Q: What does HSE03 give for Zr3In [P63/mmc]?
A: The calculated bandgap is 0.0 eV.

Task: estimate the HSE06 result for Co2LaRh [R-3m].
Answer: total magnetic moment per atom 1.0 μ_B/atom

Q: What does HSE06 give for LaZnSn2Si [I4mm] (remark: doubtful: it includes the strain energy of another functional's geometry)?
A: The E_form is -0.2 eV atom⁻¹.

Q: What does r2SCAN+D4 give for Mg4Se5Zn [R3m]?
A: The average high-frequency dielectric constant is 4.638, the static refractive index n(0) averaged over directions is 2.154 and the birefringence Δn (n_e − n_o) is -0.033.

Task: estimate the r2SCAN+rVV10 result for Ag5Co [P4/mmm].
Answer: total magnetic moment per atom 0.3 μ_B/atom

Q: What does WC give for CuMgY2 [P4mm] (on the lattice of MgY2Ag)?
A: The total magnetic moment per atom is 0.0 μ_B/atom.

Q: What does r2SCANh give for NbRbSe4Tl2 [I-42m] (at 2 GPa)?
A: The calculated smallest direct gap is 2.586 eV.

Task: estimate the HSE06 result for Mo2Si [P-3m1].
Answer: DOS near E_F (about ±0.2 eV) 0.507 states/eV per atom and ⟨v_F⟩ 6.459 10⁵ m/s

Task: estimate the r2SCAN+D3(BJ) result for S3SeSn2 [P-1] (remark: without LO-TO splitting).
Answer: highest Γ-point phonon frequency 331 cm⁻¹

Task: estimate the LDA result for CuGe2Ta [P4/mmm].
Answer: lowest ω_opt(Γ) (< 0 if imaginary) 109.5 cm⁻¹

Q: What does r2SCANh give for ilmenite-type zinc metasilicate?
A: The calculated smallest direct gap is 5.901 eV.

Q: What does GGA-PBEsol give for Hg4As5P3 [P1] (remark: doubtful)?
A: The static ε_r is 20.

Task: estimate the r²SCAN result for O8SiSnZn4 [I-4].
Answer: static ε_r 11

Q: What does PBEsol on HSE06 bands with spin–orbit coupling give for MgN2Zn2 [P-3m1] (+2% biaxial strain in the (0001) plane)?
A: The directionally averaged electron mobility at room temperature is 842.6 cm²/Vs, the directionally averaged electron mobility in the plane of the applied strain at room temperature is 827.6 cm²/Vs and the electron drift mobility at room temperature, perpendicular to the strain plane is 872.7 cm²/Vs.

Q: What does GGA-PBEsol give for Ni5O16V4Zn [C2/m]?
A: The bulk elastic modulus is 144 GPa.

Task: estimate the HSE06 result for Zn3In [P63/mmc].
Answer: DOS near E_F (about ±0.2 eV) 0.260 states/eV per atom

Q: What does GGA-PBEsol give for Cl4CsKPd [Pmmm]?
A: The calculated bandgap is 1.6 eV.

Q: What does r²SCAN give for As2In5P2Sb [Cm] (+0.8% uniaxial strain along [100]) (remark: doubtful: the gap is so narrow that the bands may be crossed or inverted)?
A: The calculated bandgap is 0.1 eV.

Task: estimate the r2SCAN+SOC result for Sc2GeS [P63/mmc].
Answer: DOS near E_F (about ±0.2 eV) 0.236 states/eV per atom

Task: estimate the GGA-PBEsol result for PrMn2SiGe [Cmcm] (remark: doubtful: the run may have ended in a false, metastable or unconverged electronic or spin state).
Answer: unit cell dimension a 5.547 Å, lattice parameter c 5.543 Å, density ρ 7.309 g/cc and avg. NN distance r_NN 2.487 Å

Q: What does r²SCAN give for O6Si2Zr [P-31m]?
A: The volume per atom is 9 Å³ per atom.

Task: estimate the rev-vdW-DF2 result for Ru5Ge2Si3 [P4/mmm].
Answer: E_form -0.4 eV atom⁻¹

Q: What does PET-OMat-S (machine-learned potential) give for PbCd3SSe3 [Pmm2]?
A: The volume per atom is 31 Å³ per atom.

Task: estimate the r2SCAN+D3(BJ) result for Cl2HfI4Rb2 [C2/m].
Answer: E_form -1.9 eV atom⁻¹